Calculations on an O atom (bonded to 1 Ga and 3 Zn; 3.84 Å from the defect) at interstitial H (charge -1; as a hydroxyl; nearest metals Zn at 2.4 Å, Zn at 2.4 Å, Zn at 2.4 Å, Ga at 2.9 Å and Zn at 2.9 Å) in amorphous Ga-Zn mixed oxide with a molar Ga-to-Zn ratio of 1:5 with r2SCAN meta-GGA (remark: not checked against measurements; a learned potential made the glass; metals trap two of the electrons, and in HSE06 such forms are almost never as stable as charge +1; without the cell's charged background, about 0.2 eV higher per unit of positive charge; with the core hole its sign may differ) yield an initial-state O 1s binding-energy shift (relative to its element's mean in the defect-free film) of 0.34 eV and an initial-state O 1s binding-energy shift (relative to the same atom without the defect) of 0.10 eV. With r²SCAN+rVV10, we obtain for an O atom (in C4H10O3P; bonded to P, and to Si of the surface) of reacted BuPO3H2 (split into C4H10O3P (on Si) and H (on O)) on dried a-SiO2 slab with a free OH coverage of 1.4 nm⁻² and strained Si exposed at the surface (θ = 0.69 nm⁻²) (remark: one small patch, and a learned potential made the glass; the surface is metastable, as it has a lower form; other products may be lower) a bond length O-P of 1.59 Å, a bond length O-Si (to the surface) of 1.65 Å and a height above the adsorbate-free surface's top heavy atom of -0.1 Å. Calculations on zinc blende Ga0.75Sc0.25N with La on 8.33% of the cation sites (stress-free, one quasi-random Ga32Sc12La4N48 cell) with r2SCAN meta-GGA (remark: not checked against measurements) yield an energy relative to the wurtzite phase of 60.1 meV per formula unit. Calculations on the Si vacancy (V_Si) in 3C-SiC (3C polytype, charge -1, spin 3/2, about Td symmetry, nucleus: C with 4 Si at 1.88 to 1.91 Å, 2.96 Å from the atom with the most spin, mean of 12 alike) with PBEsol on HSE06 geometries yield an isotropic ¹³C hyperfine coupling a of 4.46 MHz, an axial ¹³C hyperfine coupling b (A∥ = a + 2b) of 1.33 MHz and a net spin on the atom (in its Voronoi cell) of 0.036 electrons.